Q: What does DD-r2SCANH give for Cs2OsO2F4 [C2/m] (+1.2% uniaxial strain along [001])?
A: The theoretical direct gap Eg,dir is 5.643 eV.

Q: What does LMBJ give for Li2AlGaI8 [C2]?
A: The conduction-band effective mass is 1.52 m_e.

Task: estimate the vdW-DF3-opt1 result for Ti2CuAl3 [Cmmm] (on the lattice of Ti2PtAl3).
Answer: theoretical band gap 0.00 eV

Q: What does PET-MAD-S 1.6 (machine-learned potential) give for K2ThAu2Te4 [C2/m]?
A: The V/N is 35.4 Å³/atom.

Q: What does DFT (r2SCAN) give for BaAlGaSe4 [Ama2] (+3% uniaxial strain along [001], other dimensions held)?
A: The wavenumber of the lowest-lying optical phonon at the Brillouin zone centre (negative if imaginary) is 37.66 cm-1, the mean high-frequency relative permittivity is 4.934 and the n_avg (long-wavelength limit, mean over directions) is 2.221.

Q: What does DFT (PBEsol) give for ZrTiPbS2 [Cmcm] (remark: without LO-TO splitting)?
A: The highest-frequency Γ mode without LO–TO splitting is 391 cm-1.

Q: What does HISS give for LiAgGa2Se4 [I-4]?
A: The speed of sound (longitudinal, polycrystalline) is 3.957 km s⁻¹, the polycrystalline transverse sound velocity is 2.067 km s⁻¹ and the θD^el is 239.0 K.

Q: What does SevenNet-0+D3(BJ) (machine-learned potential) give for InGaBi2S2 [Cm]?
A: The ΔEf is -0.41 eV/atom.

Task: estimate the PET-MAD-S 1.6 (machine-learned potential) result for ZrGa2Si [P4/mmm].
Answer: V/N 16.8 Å³/atom

Task: estimate the DFT (LDA) result for AsSeCl [P3m1] (remark: without LO-TO splitting).
Answer: highest-frequency Γ mode without LO–TO splitting 281 cm-1

Q: What does PET-OMAD-S (machine-learned potential) give for PtIrSi [F-43m]?
A: The ΔEf is -0.70 eV/atom.

Task: estimate the HSE12s result for SrCu2O3 [Pmmn] (-1% uniaxial strain along [001]).
Answer: electronic density of states near the Fermi level (within about 0.4 eV) 0.239 states/eV per atom, strain energy 0.462 meV/atom and uniaxial stress σ (positive in tension) -1.101 GPa

Task: estimate the DFT (r2SCAN) result for Mg2AgAlS4 [I-42m].
Answer: ΔEf -1.30 eV/atom

Task: estimate the PBEsol+D3(BJ) result for AlB2P3 [P3m1] (-1.5% uniaxial strain along [0001]).
Answer: V/N 14.0 Å³/atom

Task: estimate the PET-MAD-S 1.6 (machine-learned potential) result for CdHgS2 [C2] (+1.2% biaxial strain in the (010) plane).
Answer: strain energy 1.471 meV/atom and mean in-plane stress (negative in compression) 0.851 GPa

Q: What does HSE03 give for GdSnAl3 [I4mm] (on the lattice of GdGaAl3)?
A: The theoretical band gap is 0.00 eV.